Simulation summary

With DFT-r2SCAN, we obtain for ordered Ta2.5Nb2.5Rh in C2/m a Bader volume averaged over Ta sites of 17.4 Å3, a Bader volume averaged over Nb sites of 16.0 Å3 and a Bader volume averaged over Rh sites of 19.9 Å3. With DFT-r2SCAN, we obtain for Y3Ni6Al2 in Im-3m a ħω_p of 2.21 eV, an RMS Fermi velocity of 2.36 ×10⁵ m/s and an electrical resistivity times electron MFP of 27.6 ×10⁻¹⁶ Ω m². Calculations on La2Pd3Zn2 in C2/m with DFT-r2SCAN yield a width of the hyperbolic region of 0.00 eV and a mean ε2 over 800–2500 nm (interband only, no Drude term) of 39. With DFT-r2SCAN, we obtain for intermetallic TaMn4Rh in F-43m a calculated fundamental gap including spin–orbit effects of 0.00 eV. With r²SCAN+rVV10, we obtain for RbKZn2BiAs in P3m1 an absorption cross section per particle volume (C_abs/V) for a small sphere immersed in water, 400 to 700 nm of 7.3 μm²/μm³ and an absorption cross section per particle volume (C_abs/V) for a small sphere immersed in water, 700 to 1350 nm of 2.2 μm²/μm³. Calculations on Ba2GeS4 in P21/m with r²SCAN+rVV10 yield a C44 of 21.2 GPa, a C55 of 24.6 GPa, a C66 of 13.4 GPa, a C15 of -17.7 GPa, a C25 of 0.6 GPa and a C35 of 1.4 GPa. With DFT-r2SCAN, we obtain for LiO5S2Ti2Y2 in Immm a Fermi-level DOS projected onto Y 4d orbitals (per eV per Y atom) of 0.054, a Fermi-level DOS projected onto Ti 3d orbitals (per eV per Ti atom) of 0.74, a Fermi-level DOS projected onto O 2p orbitals (per eV per O atom) of 0.024 and a Fermi-level DOS projected onto S 3p orbitals (per eV per S atom) of 0.011. With r²SCAN+rVV10, we obtain for the cesium lithium plutonium sulfide CsLiPuS3 in P21/m a Bader volume averaged over Cs sites of 37.7 Å3, a Bader volume averaged over Li sites of 3.4 Å3, a Bader volume averaged over Pu sites of 19.1 Å3 and a Bader volume averaged over S sites of 34.0 Å3. With DFT-r2SCAN, we obtain for AsCu2O5 in Pnnm a Fermi-level density of states of 0.33 per eV per atom. With r²SCAN+rVV10, we obtain for the copper niobium tungsten telluride Cu6NbWTe8 in P-4m2 a Bader volume averaged over Cu sites of 15.6 Å3, a Bader volume averaged over Nb sites of 15.9 Å3, a Bader volume averaged over W sites of 18.4 Å3 and a Bader volume averaged over Te sites of 34.7 Å3. With DFT-r2SCAN, we obtain for intermetallic Pd8Pt2Sn in C2/m a per-atom electron population of the occupied Pd(4d) states of 9.3, a mean energy of the filled palladium 4d states measured from the Fermi level of -2.63 eV, a per-atom electron population of the occupied Pt(5d) states of 9.0, a mean energy of the filled platinum 5d states measured from the Fermi level of -2.88 eV, a per-atom electron population of the occupied Sn(5s) states of 1.3 and a mean energy of the filled tin 5s states measured from the Fermi level of -8.32 eV. With DFT-r2SCAN, we obtain for ordered Ta0.25Nb0.75Mo2 in Immm an unscreened intraband plasma energy of 6.96 eV, a minimum unscreened plasma energy over polarizations of 6.57 eV, a lowest volume plasmon energy Ep of 11.02 eV, a plasmonic quality factor −ε1/ε2 at 633 nm of 0.02, a solar absorptance of an opaque sample of 34 % and a T_lum (film thickness 10 nm) of 16 %. Calculations on HfNb2B6 in P6/mmm with DFT-r2SCAN yield an absorptive part of the interband relative permittivity at 0.5 eV of 80, an absorptive part of the interband relative permittivity at 0.75 eV of 37, an absorptive part of the interband relative permittivity at 1 eV of 28, an absorptive part of the interband relative permittivity at 1.25 eV of 23, an absorptive part of the interband relative permittivity at 1.5 eV of 20 and an absorptive part of the interband relative permittivity at 2 eV of 13. With r²SCAN+rVV10, we obtain for C11H8N3NiS4 in P-1 an electron density-of-states effective mass of 5.3 m_e, an effective DOS Nc (T = 300 K) of 3e+20 cm⁻³, an energy separation to the next conduction band of the same spin of 0.02 eV, an absolute energy difference between the majority- and minority-spin conduction band edges of 0.95 eV, a valence-band hole effective mass of 17 m_e and a hole density-of-states effective mass of 6.2 m_e. Calculations on intermetallic ZnGaAl in C2/m with DFT-r2SCAN yield a colour parameter L* of 94, a redness (a*) of -1, a b* value of 0.00 and a colour coordinate C* (CIELAB) of 1. With r²SCAN shifted to the HSE06 gap, we obtain for the lithium silver calcium fluoride Li4Ag3CaF12 in Im-3 a long-wavelength refractive index of 1.67, an ion-clamped dielectric constant of 2.80, an optical constant n at 589 nm of 1.71, a νd of 23, a direct-transition absorption onset at α = 1 × 10⁴ cm⁻¹ of 3.69 eV and a calculated absorption onset relative to the band gap of 0.55 eV. Calculations on B4CaS7 in Pmn21 with r²SCAN + spin-orbit coupling yield an Eg (r2SCAN+SOC) of 3.08 eV. Calculations on LiMnO7P2 in C2 with r²SCAN+U yield an average Bader charge of Li of 0.92 e, an average Bader charge of Mn of 1.98 e, an average Bader charge of P of 3.90 e and an average Bader charge of O of -1.53 e. Calculations on HfTiAuIn in P4mm with DFT-r2SCAN yield a width of the hyperbolic region of 0.00 eV and a mean ε2 over 800–2500 nm (interband only, no Drude term) of 35. With DFT-r2SCAN, we obtain for TaAl12 in Im-3 an absorption cross section per particle volume (C_abs/V) for a small sphere immersed in water, 400 to 700 nm of 7.2 μm²/μm³ and an absorption cross section per particle volume (C_abs/V) for a small sphere immersed in water, 700 to 1350 nm of 2.3 μm²/μm³. Calculations on the cesium manganese scandium chloride CsMnScCl6 in P312 with r²SCAN+U+rVV10 shifted to the HSE06 gap yield a direct-transition absorption onset at α = 1 × 10⁴ cm⁻¹ of 4.68 eV, a calculated absorption onset relative to the band gap of 0.03 eV, a direct-transition absorption onset at α = 10 × 10⁴ cm⁻¹ of 5.76 eV, an α at 589 nm (direct transitions only) of 0.00 per μm and an ideal solar cell efficiency for a 0.5 μm thick absorber with direct absorption only of 0.0 %. Calculations on ScCuGa in P-62m with DFT-r2SCAN yield a closest Cu–Ga contact distance of 2.52 Å and a closest Sc–Cu contact distance of 2.74 Å. With DFT-r2SCAN, we obtain for intermetallic MgAg2 in Cmcm a principal EFG component Vzz at the Mg site of -0.06 ×10²¹ V/m², a (Vxx − Vyy)/Vzz at the Mg site of 0.27, a modulus of the magnesium nuclear quadrupole coupling e²Qq/h of 0.287 MHz and a max. NQR freq. (Mg) of 0.085 MHz. With r²SCAN+rVV10, we obtain for H3LiS2 in C2/m a formation energy from the elements of -0.49 eV/atom. With DFT-HSE06, we obtain for the calcium yttrium iridium oxide CaY2IrO6 in P21/c a calculated lowest direct bandgap of 1.69 eV. With DFT-r2SCAN, we obtain for the strontium lanthanum bismuth oxide Sr2LaBiO6 in R-3 a per-atom electron population of the occupied Bi(6p) states of 1.1, a centroid of the occupied Bi 6p PDOS (E_VBM = 0) of -3.25 eV, a per-atom electron population of the occupied O(2p) states of 5.0 and a centroid of the occupied O 2p PDOS (E_VBM = 0) of -1.21 eV. Calculations on intermetallic ZrIr6Ga5 in Cmmm with DFT-r2SCAN yield an absorptive part of the interband relative permittivity at 0.5 eV of 40, an absorptive part of the interband relative permittivity at 0.75 eV of 31, an absorptive part of the interband relative permittivity at 1 eV of 31, an absorptive part of the interband relative permittivity at 1.25 eV of 19, an absorptive part of the interband relative permittivity at 1.5 eV of 16 and an absorptive part of the interband relative permittivity at 2 eV of 16. With r²SCAN+rVV10, we obtain for the potassium strontium protactinium telluride K3Sr2PaTe6 in C2/m a principal EFG component Vzz at the Sr site of 1.08 ×10²¹ V/m², a (Vxx − Vyy)/Vzz at the Sr site of 0.17, a modulus of the strontium nuclear quadrupole coupling e²Qq/h of 7.99 MHz, a max. NQR freq. (Sr) of 1.33 MHz, a principal EFG component Vzz at the Pa site of -1.42 ×10²¹ V/m² and a (Vxx − Vyy)/Vzz at the Pa site of 0.19. With DFT-HSE06, we obtain for the palladium platinum gold telluride PdPtAuTe4 in Imma a calculated fundamental gap including spin–orbit effects of 0.00 eV. With r²SCAN+rVV10, we obtain for the rubidium sodium silver arsenide RbNa3Ag2As2 in Pm an average volume per atom of 25.2 Å3/atom. Calculations on Mg2CuAuAs2 in Pm with DFT-r2SCAN yield a per-atom electron population of the occupied Cu(3d) states of 9.8, a mean energy of the filled copper 3d states measured from the Fermi level of -4.11 eV, a per-atom electron population of the occupied Au(5d) states of 9.6, a mean energy of the filled gold 5d states measured from the Fermi level of -6.00 eV, a per-atom electron population of the occupied As(4s) states of 1.8 and a mean energy of the filled arsenic 4s states measured from the Fermi level of -11.82 eV. Calculations on AcH2NO5 in P21 with r²SCAN+rVV10 yield a crystallographic density Dx of 5.31 g/cm3.